Simulation summary

| compound | symmetry | theory | permittivity at 633 nm (ε1) | permittivity at 633 nm (ε2) |
|---|---|---|---|---|
| Hf-Zr-Rh compound Hf3ZrRh2 | No. 123 | r2SCAN | -7.0 | 19 |
| Zr4ZnO2 | Cmcm | r2SCAN | -0.06 | 19 |
| VGa12Al6 | R-3 | r2SCAN | -17 | 45 |
| ZrFe3Ge2 | P63/mmc | r2SCAN | -4.8 | 21 |
| La-Y-Ag compound LaY5Ag4 | No. 123 | r2SCAN | -6.3 | 11 |
| AuTe2S | No. 2 | r2SCAN+rVV10 | 8.6 | 20 |
| La2Cu4Sn3Ge | P-4m2 | r2SCAN | -0.20 | 18 |
| tantalum nickel boride (TaNiB) | No. 11 | r2SCAN | 10 | 27 |
| Sc4CTe2Se | P2/m | r2SCAN | 7.1 | 6.6 |
| Y-Mg-Ga compound Y5Mg4Ga | No. 123 | r2SCAN | -1.8 | 17 |
| hafnium tin boride (Hf6Sn2B) | No. 189 | r2SCAN | 2.1 | 24 |
| Y-Pd-In compound YPdIn5 | No. 123 | r2SCAN | -10 | 30 |
| La3Mg3IrAu2 | P-62m | r2SCAN | -9.6 | 17 |
| cesium lead chloride (Cs3Pb4Cl12) | No. 204 | r2SCAN+rVV10 | 3.2 | 0.39 |
| Y-Mg-Ni compound YMg3Ni2 | No. 12 | r2SCAN | -6.9 | 16 |
| Y2CuGa | P4/mmm | r2SCAN | 1.7 | 17 |
| Ti-Sn compound Ti2Sn | No. 194 | r2SCAN | 4.6 | 21 |
| Y-Ag-Au compound Y2AgAu2 | No. 127 | r2SCAN | -9.7 | 11 |
| Zr-Ir-In compound Zr2Ir3In2 | No. 166 | r2SCAN | 8.7 | 18 |
| calcium nickel zinc phosphide (Ca2Ni4ZnP3) | No. 115 | r2SCAN | -2.7 | 14 |
| Mg-Zr-Rh compound MgZr3Rh2 | No. 99 | r2SCAN | 1.7 | 21 |
| V5B2P | No. 140 | r2SCAN | 3.2 | 24 |
| lanthanum palladium silicide (LaPdSi2) | No. 63 | r2SCAN | -1.1 | 16 |
| Cu3TiTe3Se | No. 160 | r2SCAN+rVV10 | 14 | 4.8 |